Computed values

* Hg2CdTeSeS (#9): r²SCAN mean atomic volume 29.9 Å³/atom